PBEsol gives TaCrRu2N4 (P3m1) a density of 10.42 g/cm³, a mean distance to the nearest neighbour of 2.057 Å, a lattice constant a of 2.891 Å, a lattice constant c of 10.81 Å and a mean distance from the Ta site to its 6 nearest neighbours of 2.131 Å.
r²SCAN gives Y2Mg3Cd5 (Amm2) a density of 5.571 g/cm³, a mean distance to the nearest neighbour of 2.845 Å, a lattice constant a of 6.284 Å, a lattice constant b of 7.024 Å, a lattice constant c of 10.98 Å and a mean distance from the Y site to its 17 nearest neighbours of 3.620 Å.
Experimentally, CoCO3 (R-3c) has a density of 4.13 g/cm³ (given as relative density) and a = 4.658, c = 14.958 Å (calcite type (cobalticalcite), 299 K, X-ray diffraction). PBEsol predicts that calcite-type CoCO3 has a density of 4.393 g/cm³, a mean distance to the nearest neighbour of 1.450 Å, a lattice constant a of 4.621 Å, a lattice constant c of 14.59 Å and a mean distance from the Co site to its 6 nearest neighbours of 2.071 Å.
r²SCAN gives In4Al2As3Sb3 (C2) a density of 5.158 g/cm³, a mean distance to the nearest neighbour of 2.589 Å, a lattice constant a of 18.50 Å, a lattice constant b of 6.205 Å, a lattice constant c of 6.189 Å and a β of the conventional cell of 90.54 °.
PBEsol gives LuAlN2 (P4/mmm) a density of 8.592 g/cm³, a mean distance to the nearest neighbour of 2.227 Å, a lattice constant a of 3.159 Å, a lattice constant c of 4.454 Å and a mean distance from the Lu site to its 6 nearest neighbours of 2.231 Å.
PBEsol predicts that InAlC (F-43m) has a density of 5.282 g/cm³, a mean distance to the nearest neighbour of 2.504 Å, a lattice constant a of 5.783 Å and a mean distance from the In site to its 4 nearest neighbours of 2.504 Å.
PBEsol gives RuPtAgAl (P4/nmm) a density of 12.24 g/cm³ and a mean distance to the nearest neighbour of 2.660 Å.
Experiment gives CuI (marshite, F-43m) a density of 5.63 g/cm³. r2SCAN+D3(BJ) predicts that NaCl-type CuI has a density of 6.974 g/cm³, a mean distance to the nearest neighbour of 2.830 Å, a lattice constant a of 5.661 Å and a shortest distance from Cu to another atom of 2.830 Å.
PBEsol gives Hg2Sb2Te5 (P3m1) (P3m1 site ordering, fraction of unlike pairs = 29%) a density of 8.105 g/cm³, a mean distance to the nearest neighbour of 3.002 Å, a lattice constant a of 4.335 Å and a lattice constant c of 32.30 Å.
rev-vdW-DF2 gives B2NSb (P-3m1) a density of 5.564 g/cm³, a mean distance to the nearest neighbour of 2.127 Å, a lattice constant a of 2.825 Å, a lattice constant c of 6.798 Å and a mean distance from the Sb site to its 6 nearest neighbours of 2.825 Å.
r²SCAN predicts that Ta2WSi6 (C222) has a density of 9.368 g/cm³, a mean distance to the nearest neighbour of 2.547 Å, a lattice constant a of 4.711 Å, a lattice constant b of 8.246 Å, a lattice constant c of 6.519 Å and a mean distance from the W site to its 10 nearest neighbours of 2.668 Å.
PBEsol predicts that AlInO3 (R3c) has a density of 6.171 g/cm³, a mean distance to the nearest neighbour of 1.935 Å, a lattice constant a of 5.151 Å, a lattice constant c of 13.34 Å and a mean distance from the Al site to its 6 nearest neighbours of 1.939 Å.
r²SCAN predicts that CdSi2 (R-3m) has a density of 4.619 g/cm³, a mean distance to the nearest neighbour of 2.546 Å, a lattice constant a of 3.749 Å, a lattice constant c of 29.87 Å and a mean distance from the Cd site to its 7 nearest neighbours of 2.966 Å.
PBE predicts that AlGa3O6 (Cm) has a density of 5.204 g/cm³, a mean distance to the nearest neighbour of 1.878 Å, a lattice constant a of 12.31 Å, a lattice constant b of 3.040 Å, a lattice constant c of 5.839 Å and a β of the conventional cell of 104.0 °.
In the lab, YAlO3 (P63/mmc) shows a = 3.678, c = 10.52 Å (hexagonal). In the lab, YAlO3 (Pnma) shows a density of 5.37 g/cm³ (298 K, Ce-activated). PBE gives YAH (YAlO3) a density of 4.538 g/cm³, a mean distance to the nearest neighbour of 1.951 Å, a lattice constant a of 3.473 Å, a lattice constant c of 11.48 Å and a shortest distance from Al to another atom of 1.830 Å.
r²SCAN gives W2TaN3 (P-6m2) a density of 15.66 g/cm³, a mean distance to the nearest neighbour of 2.202 Å, a lattice constant a of 2.892 Å, a lattice constant c of 8.645 Å and a mean distance from the Ta site to its 6 nearest neighbours of 2.216 Å.
Experimentally, NbC (fcc, Fm-3m) has a density of 7.8 g/cm³ (pyrolytic deposit). PBEsol predicts that NbC (P-6m2) has a density of 7.715 g/cm³, a mean distance to the nearest neighbour of 2.254 Å, a lattice constant a of 3.022 Å, a lattice constant c of 2.855 Å and a mean distance from the Nb site to its 6 nearest neighbours of 2.254 Å.
r²SCAN predicts that SnGeInSb3Te8 (Pm) has a density of 6.311 g/cm³, a mean distance to the nearest neighbour of 2.937 Å, a lattice constant a of 7.347 Å, a lattice constant b of 4.233 Å, a lattice constant c of 14.53 Å and a β of the conventional cell of 99.74 °.
Experiment gives PbS (galena, Fm-3m) a density of 7.58 g/cm³. rev-vdW-DF2 predicts that PbS (Cmcm) has a density of 7.646 g/cm³, a mean distance to the nearest neighbour of 2.712 Å, a lattice constant a of 4.136 Å, a lattice constant b of 11.72 Å, a lattice constant c of 4.289 Å and a mean distance from the Pb site to its 5 nearest neighbours of 2.929 Å.
PBEsol predicts that LuNbO4 (I4_1/amd) has a density of 6.728 g/cm³, a mean distance to the nearest neighbour of 1.898 Å, a lattice constant a of 7.079 Å, a lattice constant c of 6.537 Å and a mean distance from the Nb site to its 4 nearest neighbours of 1.839 Å.
PBE+D3(BJ) gives CuSn7O8 (I4mm) a density of 6.229 g/cm³, a mean distance to the nearest neighbour of 2.189 Å, a lattice constant a of 3.834 Å, a lattice constant c of 37.09 Å and a mean distance from the Cu site to its 4 nearest neighbours of 1.982 Å.
PBE predicts that WTaN2 (P-3m1) has a density of 15.48 g/cm³, a mean distance to the nearest neighbour of 2.209 Å, a lattice constant a of 2.884 Å, a lattice constant c of 5.848 Å and a mean distance from the Ta site to its 6 nearest neighbours of 2.230 Å.
PBEsol gives Zr2SiPb (Pmn2_1) a density of 8.410 g/cm³, a mean distance to the nearest neighbour of 2.739 Å, a lattice constant a of 3.943 Å, a lattice constant b of 7.401 Å, a lattice constant c of 5.652 Å and a mean distance from the Pb site to its 9 nearest neighbours of 2.936 Å.
In experiments on LuTe (Fm-3m), a = 5.953 Å (NaCl type, 298 K). PBEsol predicts that rock-salt LuTe (Fm-3m) has a density of 9.530 g/cm³, a mean distance to the nearest neighbour of 2.976 Å, a lattice constant a of 5.952 Å and a mean distance from the Te site to its 6 nearest neighbours of 2.976 Å.
PBE predicts that VNbCO (R3m) has a density of 6.749 g/cm³, a mean distance to the nearest neighbour of 2.102 Å, a lattice constant a of 3.071 Å, a lattice constant c of 15.53 Å and a mean distance from the O site to its 6 nearest neighbours of 2.326 Å.
r²SCAN predicts that Ti3AlSi (Pm-3m) has a density of 3.441 g/cm³, a mean distance to the nearest neighbour of 2.478 Å, a lattice constant a of 4.577 Å and a mean distance from the Si site to its 6 nearest neighbours of 2.289 Å.
PBE+D3(BJ) predicts that AlBNAs (P-6m2) has a density of 3.463 g/cm³, a mean distance to the nearest neighbour of 1.880 Å, a lattice constant a of 3.257 Å, a lattice constant c of 6.615 Å and a mean distance from the As site to its 3 nearest neighbours of 1.880 Å.
PBEsol gives NiPd (Pm-3m) a density of 10.83 g/cm³, a mean distance to the nearest neighbour of 2.543 Å, a lattice constant a of 2.937 Å and a mean distance from the Ni site to its 8 nearest neighbours of 2.543 Å.
rev-vdW-DF2 predicts that B2NP (P-6m2) has a density of 2.256 g/cm³, a mean distance to the nearest neighbour of 1.688 Å, a lattice constant a of 2.924 Å, a lattice constant c of 6.621 Å and a mean distance from the B site to its 3 nearest neighbours of 1.688 Å.
PBE+D3(BJ) gives MgZnS10 (C2/m) a density of 2.550 g/cm³, a mean distance to the nearest neighbour of 2.133 Å, a lattice constant a of 10.19 Å, a lattice constant b of 8.100 Å, a lattice constant c of 6.727 Å and a β of the conventional cell of 105.8 °.
PBE predicts that cubic perovskite PbHfO3 has a density of 10.06 g/cm³, a mean distance to the nearest neighbour of 2.248 Å, a lattice constant a of 4.152 Å and a mean distance from the Pb site to its 12 nearest neighbours of 2.936 Å.
In the lab, TiO2 (rutile, P42/mnm) shows a density of 4.24 g/cm³ (specific gravity). PBE gives TiO2 (Pnma) a density of 2.591 g/cm³, a mean distance to the nearest neighbour of 1.843 Å, a lattice constant a of 5.986 Å, a lattice constant b of 3.775 Å, a lattice constant c of 9.060 Å and a shortest distance from Ti to another atom of 1.787 Å.